Calculated properties

We ran PBEsol on AlInAs$_2$(11$\bar{2}$0) surface in #156 (10.4 Å thick) and found that its surface formation energy is 0.55 J/m².
When CoMnV$_2$Sb$_2$(11$\bar{2}$0) surface in #160 (4.1 Å thick) is calculated with LDA (remark: doubtful: it includes the strain energy of another functional's geometry), the surface formation energy is 2.02 J/m².
When Bi$_2$Se$_3$(100) surface in #62 (5.8 Å thick) is calculated with PBEsol+D3 (remark: doubtful: it includes the strain energy of another functional's geometry), the surface formation energy is 0.35 J/m².
We ran PW91 on the (010) surface of NbMoAs2 in P21/m (6.9 Å film) (remark: doubtful: it includes the strain energy of another functional's geometry) and found that its surface formation energy is 1.56 J/m².
When In$_5$P$_2$AsSb$_2$(11$\bar{2}$0) surface in #160 (8.7 Å thick) is calculated with r2SCAN+rVV10 (remark: doubtful: it includes the strain energy of another functional's geometry), the surface formation energy is 0.57 J/m².
When Zn$_3$CdO$_4$(11$\bar{2}$0) surface in #156 (5.0 Å thick) is calculated with MACE-MPA-0 (machine-learned potential), the surface formation energy is 0.79 J/m².
When Te-I(0001) surface (13.9 Å thick) is calculated with r2SCAN, the surface formation energy is 0.50 J/m².
We ran vdW-DF-C09 on L10 PtNi(110) surface (9.5 Å thick) (remark: doubtful: it includes the strain energy of another functional's geometry) and found that its surface formation energy is 2.86 J/m².
When FeCl$_2$(100) surface in #136 (14.9 Å thick) is calculated with LDA (remark: not the ground state), the surface formation energy is 0.32 J/m².
We ran PBE+rVV10L on PbSiGe$_2$(11$\bar{2}$0) surface in #160 (8.3 Å thick) (remark: doubtful: it includes the strain energy of another functional's geometry) and found that its surface formation energy is 0.70 J/m².
We ran LDA on Hg$_2$K(110) surface in #74 (6.5 Å thick) (remark: doubtful: it includes the strain energy of another functional's geometry) and found that its surface formation energy is 0.43 J/m².
We ran PBEsol on Al$_2$NiPt(110) surface in #123 (10.5 Å thick) and found that its surface formation energy is 1.46 J/m².
When the (11-20) surface of KO3Br in R3m (12.1 Å film) is calculated with PBEsol (remark: doubtful: it includes the strain energy of another functional's geometry), the surface formation energy is 0.21 J/m².
When AlIn$_4$P$_2$As$_3$(100) surface in #5 (9.4 Å thick) is calculated with PBE (remark: doubtful: it includes the strain energy of another functional's geometry), the surface formation energy is 0.71 J/m².
Measurements on TaC (phase not stated) find a mean surface energy of 1.29 J/m² (1373 K). We ran PBE on TaC(110) surface in #216 (11.9 Å thick) (remark: doubtful: it includes the strain energy of another functional's geometry) and found that its surface formation energy is 2.33 J/m².
We ran PBE on NbTiO$_4$(100) surface in #65 (9.9 Å thick) (remark: doubtful: it includes the strain energy of another functional's geometry) and found that its surface formation energy is 0.72 J/m².
When MoW$_2$Si$_6$(001) surface in #21 (6.6 Å thick) is calculated with PBEsol, the surface formation energy is 2.33 J/m².
We ran r2SCAN on Pd$_2$CoTi$_3$Ge$_3$(110) surface in #38 (7.1 Å thick) (remark: doubtful: it includes the strain energy of another functional's geometry) and found that its surface formation energy is 1.96 J/m².
We ran PBE on rock salt PbTe(001) surface (9.8 Å thick) and found that its surface formation energy is 0.20 J/m².
When NiTiGe$_2$(100) surface in #31 (3.9 Å thick) is calculated with PBEsol, the surface formation energy is 1.27 J/m².
When ZrO2 (tetragonal, P42/nmc) is measured, the mean surface energy is 0.9 J/m² (nanostructure, surface enthalpy, nanocrystalline samples, area from XRD crystallite size, oxide melt solution calorimetry). When tetragonal ZrO$_2$(100) surface (7.2 Å thick) is calculated with rigid-ion Morse (force field) (remark: doubtful), the surface formation energy is 2.43 J/m².
We ran PBEsol on CSi$_7$(11$\bar{2}$0) surface in #160 (3.7 Å thick) and found that its surface formation energy is 0.87 J/m².
When PdHf$_2$(110) surface in #139 (6.9 Å thick) is calculated with PBE (remark: doubtful: it includes the strain energy of another functional's geometry), the surface formation energy is 1.93 J/m².
When CuO(101) surface in #131 (12.8 Å thick) is calculated with PET-OMat-S (machine-learned potential), the surface formation energy is 0.67 J/m².
We ran PBE on the (11-20) surface of ZnPtAs2 in R3m (4.1 Å film) and found that its surface formation energy is 0.25 J/m².
When WTaN$_2$(11$\bar{2}$0) surface in #156 (9.1 Å thick) is calculated with PBE (remark: doubtful: it includes the strain energy of another functional's geometry), the surface formation energy is 1.12 J/m².
We ran LDA on MoWN$_2$(100) surface in #58 (4.9 Å thick) and found that its surface formation energy is 2.26 J/m².
We ran revPBE on Pb$_2$SSe(11$\bar{2}$0) surface in #166 (10.6 Å thick) (remark: doubtful: it includes the strain energy of another functional's geometry) and found that its surface formation energy is 0.30 J/m².
When hexagonal BiNa$_3$(0001) surface in #194 (14.4 Å thick) is calculated with PBEsol, the surface formation energy is 0.27 J/m².
When Zn$_3$SeTe$_2$(100) surface in #44 (4.2 Å thick) is calculated with PBEsol, the surface formation energy is 0.29 J/m².
As measured, CaO (Fm-3m) has a mean surface energy of 1.31 J/m² (298 K, surface enthalpy). When a (001) slab of lime (CaO) (7.2 Å thick) is calculated with PBEsol, the surface formation energy is 0.73 J/m².
When the (001) surface of WMo in Pmmm (4.4 Å film) is calculated with PBE (remark: doubtful: it includes the strain energy of another functional's geometry), the surface formation energy is 2.91 J/m².